Calculated properties

orthorhombic TiSi2 (titanium disilicide) [Cmcm], C49 structure with a < c < b, shear stress on (001) along [100] only, all other components zero | r²SCAN (remark: past the first instability in r2SCAN) | strain energy at 17.5% shear strain: 165.3 meV atom⁻¹ | strain energy at 21% shear strain: 221.3 meV atom⁻¹ | strain energy at 24.5% shear strain: 277.1 meV atom⁻¹ | strain energy at 28% shear strain: 331.0 meV atom⁻¹
reaction Pt(CH3)2(cod)* + O* → Pt(CH2)(CH3)(cod)* + OH* on Pt(111), cod: 1,5-cyclooctadiene | rev-vdW-DF2 (remark: this method missed its lab check; a lower path, on which other bonds change too, may exist; a much lower path may exist) | activation energy relative to the separately adsorbed reactants: 1.57 eV
uncovered (111) face of iridium, band of the Ir-O stretch of O bonded to Ir and Mo (2 modes per cell) at the reacting site after the step MoO2Cl2 → MoO2Cl* + Cl*, slab model with a cell area of 1.0 nm² | GGA-PBEsol (remark: not checked against measurements; the product may have lower forms) | integrated IR absorption intensity per cell, polarised along the surface normal: 0.1 km/mol
cuprite red copper oxide, C dopant on an O site | G0W0@r2SCAN + r2SCAN relaxation energies (remark: spin-orbit coupling matters here, and is left out; a charge may not be stable; a doubtful quasiparticle; not converged with the cell's size; not checked against measurements) | charge-state transition level (+1/0) referenced to the VBM: 0.04 eV